Calculated properties

| formula | space group | functional | bulk modulus [GPa] |
|---|---|---|---|
| ScVB$_2$ | #31 | PET-OMAD-S (machine-learned potential) | 176 |
| TiBiAlRuO$_6$ | #146 | MACE-MPA-0 (machine-learned potential) | 165 |
| PdAsP | #9 | PET-OMat-S (machine-learned potential) | 91 |
| GeTiO$_4$ | #47 | PBEsol | 226 |